{"compound": "initially clean asymmetric-dimer Si(100)-p(2×2) with HF added to a coverage of 6.8 × 10¹⁴ cm⁻²", "system": "recoil ejection of F from the surface, one trajectory with 8.629 eV imparted along the outward normal to the topmost atom, F, held to the surface by 1 F-Si bond, 1.18 nm² surface cell at 0 K", "method": "r²SCAN molecular dynamics", "magnetic moment within the F's atomic spheres (at 5.96 fs) [μB]": 0.00, "magnetic moment within the F's atomic spheres (at 12.88 fs) [μB]": 0.00, "magnetic moment within the F's atomic spheres (at 21.25 fs) [μB]": 0.00, "magnetic moment within the F's atomic spheres (at 30.25 fs) [μB]": 0.39, "magnetic moment within the F's atomic spheres (at 42.25 fs) [μB]": 0.50, "magnetic moment within the F's atomic spheres (at 57.25 fs) [μB]": 0.56}